DFT results

Measurements on LiInS2 (Pna21) find a band gap of 3.6 eV. Within PBEsol, lithium indium sulfide (LiInS2) in #156 is found to have a calculated smallest direct gap of 0.641 eV. Within PBEsol, GaTlSeTe in #69 (-1.6% axial strain in the [100] direction) is found to have a strain energy of 1.636 meV atom⁻¹ and a tension-positive uniaxial stress of -1.149 GPa.